Computed values

r2SCAN+U+rVV10 run on Cs2Ni5Al2O6(AsO4)2 (#2) (remark: the magnetic order is undecided) finished: largest local moment = 1.66 μ_B, Js = 0.07 T, energy change from FM to the most stable non-FM ordering = -51.1 meV per magnetic atom
DFT-r2SCAN run on NaAcMnWO6 (#7) finished: bulk modulus = 132 GPa
r2SCAN+rVV10 run on Sr9Bi2Te6 (strontium bismuth telluride) (#63) finished: magnetic moment = 0.0 Bohr magnetons per atom
DFT-r2SCAN run on BaAl2C2 (barium aluminum carbide) (#140), (001) facet finished: ionization potential = 1.8 eV
DFT-r2SCAN run on Ni3Al2 intermetallic (#139), (110) facet (remark: on (110), nearest to Al and Ni) finished: kinetic barrier to dissociation of surface-bound H2O with the r2SCAN meta-GGA = 0.54 eV, r²SCAN transition state energy for dissociative chemisorption of H2O = -0.02 eV, final-state energy for H2O dissociation onto adjacent sites (r2SCAN) = -1.18 eV
DFT-r2SCAN run on CaBiZnVO6(102) (#40) (remark: perhaps lowered by a distortion) finished: surface energy σ = 0.6 J/m²
DFT-r2SCAN run on BaSc8Zr31 intermetallic (#187) finished: magnetic moment = 0.0 Bohr magnetons per atom
r2SCAN+rVV10 run on Hf12HgTl2Pb4B6Bi3 (#187) finished: atomic volume = 21 Å³/atom